Calculations on a Zn atom (bonded to 5 O; 3.72 Å from the defect) at an O vacancy holding one H (charge -1; as H on metal; the missing O was bonded to 2 In and 1 Zn; nearest metals In at 2.0 Å, In at 2.1 Å, Zn at 2.4 Å, Ga at 2.8 Å and Ga at 2.9 Å) in a-InGaZnO4 with LAK on r²SCAN geometries (remark: such values missed their lab check; a learned potential made the glass; metals trap two of the electrons, and in HSE06 such forms are almost never as stable as charge +1) yield a ⁶⁷Zn NMR quadrupolar coupling parameter C_Q of 21.3 MHz.

With HSE06 on r²SCAN geometries, we obtain for interstitial H (charge 0; as H on metal; nearest metals Zn at 1.7 Å, Ga at 2.5 Å, Ga at 2.8 Å, Ga at 2.9 Å and In at 2.9 Å) in amorphous In-Ga-Zn-O (In:Ga:Zn = 1:2:1) (remark: not checked against measurements; a learned potential made the glass; this form is never the stable one in HSE06) an rms width of the whole ESR spectrum from In, Ga and H hyperfine coupling of 19.6 mT, a square root of the second central moment of the full EPR spectrum due to In, Ga and H hyperfine interactions without the nucleus contributing most of 3.5 mT and a spin PR (fraction of the ~170-atom supercell) of 0.029.